MACE-MPA-0 (machine-learned potential) predicts that Ag2BeSe4Sn (No. 82) has a lowest zone-center optical phonon frequency (negative if imaginary) of 35.85 cm-1. GGA-PBEsol predicts that O6RuSrTe (No. 149) has a lowest zone-center optical phonon frequency (negative if imaginary) of 125.9 cm-1. MACE-MPA-0 (machine-learned potential) gives Al4In2PSb5 (No. 8) (ε_biax = -2.4% in the (001) plane) an E_strain of 11.69 meV atom⁻¹ and an average in-plane stress (σxx + σyy)/2 (tensile > 0) of -2.658 GPa. r²SCAN gives NiSTl (No. 12) (remark: doubtful: the average over energy may be far from the value at the Fermi level itself, and can even change the other way) an electronic DOS in a window of about ±0.2 eV centered on the Fermi energy of 0.358 states/eV per atom. r²SCAN gives Cd5Mg2STe6 (No. 8) (-2% uniaxial strain parallel to [010]) a lattice constant a of 32.53 Å, a b of 4.462 Å, a unit-cell edge length c of 6.477 Å, a density of 5.076 g/cm³, an avg. NN distance rNN of 2.720 Å and a shortest Cd–neighbor distance in the first coordination shell of 2.579 Å. HSE06 predicts that CuNaSe (No. 67) has a calculated Eg^dir of 3.271 eV and a 50th-percentile optical transition energy of 6.021 eV. r²SCAN gives B6CaO12Sr2 (No. 148) an orientationally averaged effective hole mass (harmonic average) of 2.733 m_e and a 50th-percentile optical transition energy of 12.18 eV. SevenNet-l3i5 (machine-learned potential) predicts that Sn3SiC (Cm) has a lowest zone-center optical phonon frequency (negative if imaginary) of 37.04 cm-1. HSE06 gives Cd4SSe2Te (No. 115) (+0.5% uniaxial strain parallel to [001]) a calculated band gap of 1.34 eV. GGA-PBEsol gives Cu7Ni3 (No. 12) (+3% biaxial strain in (010), no Poisson relaxation) an electronic DOS in a window of about ±0.2 eV centered on the Fermi energy of 0.668 states/eV per atom, an E_strain of 21.21 meV atom⁻¹ and an average in-plane stress (σxx + σyy)/2 (tensile > 0) of 9.951 GPa. HSE06 gives KRuS3 (No. 166) a calculated band gap of 0.00 eV. SevenNet-l3i5 (machine-learned potential) predicts that PtCuO2 (P2/m) has a cell volume per atom of 12.2 Å³/atom.